At the transition-state theory on rev-vdW-DF2//r²SCAN+rVV10 level, the reaction PHC(CH3)3* → PH* + H* + CH2C(CH3)2(g) (β-hydride elimination; the group's β H atom goes to a surface Si atom that is three or more bonds from its site) at the two atoms of one dimer (Si-PHC(CH3)3 and Si-H) on (001)-(2×1) surface of Si, clean away from the reaction site (surface supercell of 2.36 nm²) (remark: not checked against measurements; the surface rearranged as it relaxed) shows a log10(k/s⁻¹) at 400 °C of 1.7, a log10(k/s⁻¹) at 600 °C of 4.3, a log10(k/s⁻¹) at 800 °C of 6.0 and a log10(k/s⁻¹) at 1000 °C of 7.2.
According to transition-state theory on RPBE//r²SCAN+rVV10, the etch step (*O)Si(OH)3 + H2O(g) + NH3(g) → *OH + NH3(g) + Si(OH)4(g) (H2O breaking the last Si-O back bond, with NH3 as the proton's relay; once the site has reacted with 2 H2O) on α-cristobalite SiO2(101) with 4.9 single silanols per nm² (1.63 nm² cell) (remark: r2SCAN+rVV10 missed its lab check on barriers; the products lie above the transition state) has a common logarithm of the rate coefficient in s⁻¹ for crossing the barrier from the adsorbed state at 25 °C of -11.5, a common logarithm of the rate coefficient in s⁻¹ for crossing the barrier from the adsorbed state at 250 °C of -1.5 and a common logarithm of the rate coefficient in s⁻¹ for crossing the barrier from the adsorbed state at 600 °C of 3.8.